Simulation summary

HSE06 predicts that BiSbTe$_{3}$ (P2/m) has a theoretical E$_{g}$^dir of 0.343 eV.

HSE06@PBE gives WMoS$_{4}$ (Cm) a theoretical E$_{g}$^dir of 2.143 eV. In the lab, Mo0.5W0.5S2 (alloy, P63/mmc) shows a smallest direct gap of 1.86 eV (300 K, A exciton transition energy, exciton binding not added).

r2SCAN gives ScAlN$_{2}$(110) surface (P4/mmm) (film 6.4 angstroms in thickness) a theoretical E$_{g}$^dir of 1.731 eV.

HSE06 predicts that InI(001) surface (Cmcm) (film 11.7 angstroms in thickness) has a theoretical E$_{g}$^dir of 1.978 eV.

PBE+D3(BJ) gives a sheet of Sb2Se3 (Pnma) (3 layers) a theoretical E$_{g}$^dir of 0.864 eV. Experimentally, bulk Sb2Se3 (orthorhombic, Pnma) has a smallest direct gap of 1.17 eV (298 K).

HSE06@PBE predicts that ZrGeO$_{4}$(010) surface (Cmmm) (film 16.9 angstroms in thickness) has a theoretical E$_{g}$^dir of 2.794 eV.

RPBE predicts that HfZrO$_{4}$(001) surface (P2$_{1}$/m) (film 21.4 angstroms in thickness) (remark: doubtful: the cells may differ in a second way, such as a distortion that only some of them made, so their differences needn't come from the stated change) has a theoretical E$_{g}$^dir of 3.824 eV.

HSE06@PBE predicts that Ga$_{4}$AlP$_{5}$ (I-4) has a theoretical E$_{g}$^dir of 2.733 eV.